DFT results

LaMnSbO6 (space group P312), -1% (0001) biaxial strain by HISS => calculated electronic band gap 4.96 eV